Simulation summary

F at a vacancy trap on the C sublattice of TiC (Fm-3m) (F next to 6 Ti) was studied in r2SCAN, where its shortest F-Ti distance equals 2.30 Å and its distance of F from the nearest ideal C site (a vacated one) equals 0.00 Å.
V_O near an interface of the La-doped HfO₂/SiO₂/Si(001) stack (4.8 Å into the amorphous HfO2 from interface 2, the first interface of SiO2 with HfO2, total charge 0, reaction: the O vacancy + H2 → 2 H on its cations) was studied in RPBE (remark: one path at one site in one model; the reactants have a lower arrangement; not checked against measurements), where its energy of the initial state relative to the neutral site alone and H2 in the gas equals 0.45 eV.
Within HSE06 on r²SCAN geometries, a Ga atom (neighbours O at 1.81, 1.83 and 1.91 Å; H at 1.58 Å; nearest metal Ga at 3.02 Å; 1.58 Å from the defect) at an O vacancy holding one H (charge -1; as H on metal; the missing O was bonded to 1 In, 2 Ga and 1 Zn; nearest metals Ga at 1.7 Å, Zn at 2.1 Å, In at 2.3 Å, Ga at 2.6 Å and Ga at 3.4 Å) in a-In–Ga–Zn–O with cation ratio In:Ga:Zn = 1:4:1 (remark: such values missed their lab check; a learned potential made the glass; metals trap two of the electrons, and in HSE06 such forms are almost never as stable as charge +1; includes a lasting rearrangement of the glass) is found to have a quadrupole coupling C_Q of ⁷¹Ga of 14.1 MHz and a field-gradient asymmetry η of 0.75.
TaAl3 (I4/mmm) (D022 structure, under a constant hydrostatic pressure of 4 GPa, in shear on (001) along [010], other stresses relaxed, stress and strain counted from the hydrostatic state) was studied in r2SCAN, where its volume change (at 1.4% shear strain) equals 0.0 %, its volume change (at 3.5% shear strain) equals 0.1 %, its volume change (at 7% shear strain) equals 0.4 %, its volume change (at 10.5% shear strain) equals 1.0 %, its volume change (at 14% shear strain) equals 1.6 % and its volume change (at 17.5% shear strain) equals 2.5 %.
Within r²SCAN+rVV10, the reaction GeH3CH3(g) → GeH2CH3* + H* (dissociative adsorption) at neighbouring atoms of two dimers in one row (bare Si and bare Si) on otherwise H-covered Si(001)-2×1 (2.36 nm² cell) (remark: this method missed its lab check on barriers) is found to have an activation barrier (from the adsorbed state) of 0.07 eV, a transition-state energy (relative to the separated reactants) of -0.28 eV and a reverse barrier of 2.35 eV.
Within TASK on r²SCAN+rVV10 geometries, 2H-MoTe₂:Sb (P63/mmc, [Sb] = 5.4×10²⁰ cm⁻³, 2.08% of Te sites) (bulk layered crystal, periodic array of neutral dopants, at the undoped r2SCAN+rVV10 lattice, no spin-orbit coupling) (remark: not checked against measurements) is found to have a number of free holes per dopant of 1.
An ordered monolayer of the phosphonic acid C11H23O3P (R-PO(OH)2 → RPO3H* + H*, R = undec-10-enyl, H* on a surface anion) on bare SnO₂(110) in the rutile structure was studied in BEEF-vdW on rev-vdW-DF2 geometries (remark: not checked against measurements; sensitive to the slab's thickness; a small difference, which magnifies errors; at one density or more, not every molecule is bonded to the surface; at one density or more, protons moved, so the layer isn't quite the equation's product; at one density or more, a proton has passed between the heads, so the equation gives their average form), where its reaction energy per added molecule (on going from 3.11 to 4.66 per nm², negative if favourable) equals -0.9 eV.
Within HSE06, C on O's site next to C on O's site in monoclinic ZrO2 (P21/c) (charge -1, spin 1/2, on the O site with 4 Zr at a mean 2.21 Å and the O site with 3 Zr at a mean 2.09 Å, about C1 symmetry, nucleus: O with 3 Zr at 2.06 to 2.13 Å, 4.9 Å from the atom with the most spin) (remark: this charge is never the stable one) is found to have a principal ¹⁷O hyperfine value (smallest in size) of -5.42 MHz, a principal ¹⁷O hyperfine value (middle in size) of -5.50 MHz, a principal ¹⁷O hyperfine value (largest in size) of -7.83 MHz and a core-polarization part of the isotropic ¹⁷O hyperfine coupling of 0.40 MHz.
Within r²SCAN+rVV10//rev-vdW-DF2, O2 adsorbed on Al/Ru-terminated RuAl(110) (remark: the same calculation in rev-vdW-DF2 missed its lab check on binding energies; some starts fell apart, so it may be short-lived; the slab's lower magnetic state isn't used) is found to have a harmonic free energy of adsorption at 10 Pa (200 °C) of -0.97 eV, a harmonic free energy of adsorption at 10 Pa (300 °C) of -0.72 eV and a harmonic free energy of adsorption at 10 Pa (400 °C) of -0.48 eV.
Within rev-vdW-DF2, SiH₃N(CH₃)₂ on Si-terminated Mo₃Si(110) with 14.8 F atoms per nm² preadsorbed (1.35 nm² cell) (remark: the surface itself rearranges; the layer rearranges into a lower form than its reference; an adsorbed state may be short-lived; it may split as it lands; may include a further rebuilding of the surface) is found to have a shortest bond from adsorbate H to surface Mo of 2.04 Å, a C-N bond length within the adsorbate of 1.46 Å, a N-Si bond length within the adsorbate of 1.71 Å and a longest Si-H bond length within the adsorbate of 1.62 Å.
Within optB88-vdW//rev-vdW-DF2, CH2OH adsorbed on Ir(211) precovered with 1.6 (Cp) per nm² (1.82 nm² cell) (remark: the same calculation in rev-vdW-DF2 missed its lab check on clean surfaces) is found to have a formation energy (against CH4(g), H2O(g) and H2(g)) of 0.39 eV.
the protolytic elimination of CH₄ from Al(CH₃)₂I + HI to form Al(CH₃)I₂ in the gas phase was studied in ωB97M-V//ωB97X-D3(BJ), where its reaction enthalpy at 298 K equals -141.4 kJ/mol, its Gibbs energy of reaction at 100 °C and 1 bar equals -137.6 kJ/mol, its Gibbs energy of reaction at 200 °C and 1 bar equals -136.4 kJ/mol, its Gibbs energy of reaction at 300 °C and 1 bar equals -135.0 kJ/mol and its Gibbs energy of reaction at 400 °C and 1 bar equals -133.4 kJ/mol.
cubic SrTiO3 (Pm-3m) with Sb on 6.25% of the Ti sites (1.0×10²¹ cm⁻³) (periodic array of neutral dopants, at the undoped r2SCAN lattice) was studied in r2SCAN (remark: not checked against measurements; forms that distort the whole host were lower), where its mean linear lattice strain if the cell were freed equals 0.196 %, its linear lattice strain per dopant density equals 1.87 Å³ and its calculated change in the band gap from the dopants' lattice strain alone equals -0.013 eV.
a 180° domain wall on the (010) plane of Pca2_1 Hf₀.₉₄₄La₀.₀₂₈Ta₀.₀₂₈O₂ (with the tetragonal pattern kept and the polar layers in register, one random arrangement of 216 sites) was studied in PBEsol on r²SCAN+rVV10 geometries (remark: not checked against measurements; a layer may have turned towards the monoclinic phase), where its wall energy equals 399 mJ/m².
zirconium interstitial in amorphous ZrB₂ (relaxed from the largest voids, mean over sites) was studied in r2SCAN (remark: not checked against measurements; a learned potential made the glass; the glass settled further at some sites), where its solution energy (against bulk Zr) equals 0.58 eV.
Within HSE06, O interstitial near the interfaces of Hf₀.₅Zr₀.₅O₂ on SiO₂ on Si(001) (0.9 Å into the amorphous SiO2 from interface 1, the upper (001) face of Si against SiO2, bonded to 2 Si at charge +1, bonded to 2 Si at charge -2) (remark: one site in one model; its rebonding leaves an atom further out short of a bond; the defect moves or rebonds away from this site; not converged with the cell's size; this method missed its lab check) is found to have an effective correlation energy U (charge 0) of 0.69 eV.